Q: What does r2SCAN give for the (110) facet of 3C-AlN (film thickness 20.1 Å)?
A: The surface energy per unit area is 2.54 J/m2.

Q: What does PBE give for the (10-11) facet of GeSb2Te4 in R-3m, no. 166 (film thickness 11.0 Å) (remark: doubtful: it includes the strain energy of another functional's geometry)?
A: The surface energy per unit area is 0.22 J/m2.